Simulation summary

rhombohedral Na$_{2}$O$_{6}$SnTe (R$\bar{3}$, rhombohedral) by DFT-HSE06 (remark: without LO-TO splitting) => top zone-centre optical mode 847 cm^-1
tetragonal MoO$_{8}$TiY$_{2}$ (I$\bar{4}$, tetragonal) by DFT-PBEsol (remark: without LO-TO splitting) => top zone-centre optical mode 862 cm^-1
Tl2CaF4 (I4/mmm) by DFT-PBEsol (remark: without LO-TO splitting) => top zone-centre optical mode 422 cm^-1
ZnPt2Si2 (C2/m) by DFT-HSE06 (remark: without LO-TO splitting) => top zone-centre optical mode 451 cm^-1
L12 AgPt$_{3}$ (Pm$\bar{3}$m, cubic), -1% uniaxial deformation along [110] by DFT-HSE06 (remark: without LO-TO splitting) => top zone-centre optical mode 207 cm^-1
orthorhombic BaO$_{7}$Te$_{2}$Zn (Ama2, orthorhombic), (001) in-plane biaxial strain of -3% by DFT-PBEsol (remark: without LO-TO splitting) => top zone-centre optical mode 790 cm^-1
hexagonal GeN$_{2}$Ni (P6$_{3}$/mmc, hexagonal) by DFT-HSE06 (remark: without LO-TO splitting) => top zone-centre optical mode 755 cm^-1
Ag2HgGeTe4 (I-42m) by DFT-r2SCAN (remark: without LO-TO splitting) => top zone-centre optical mode 218 cm^-1
orthorhombic gallium vanadate (Cmcm, orthorhombic) by DFT-r2SCAN (remark: without LO-TO splitting) => top zone-centre optical mode 963 cm^-1
orthorhombic ordered Sc$_{0.75}$Al$_{0.25}$N (Pmmn, orthorhombic) by DFT-r2SCAN (remark: without LO-TO splitting) => top zone-centre optical mode 736 cm^-1
orthorhombic indium antimonate (Cmcm, orthorhombic) by DFT-r2SCAN (remark: without LO-TO splitting) => top zone-centre optical mode 794 cm^-1
SnPbGe4 (Imm2), +6.75% shear strain between [010] and [100] by DFT-PBEsol (remark: without LO-TO splitting) => top zone-centre optical mode 267 cm^-1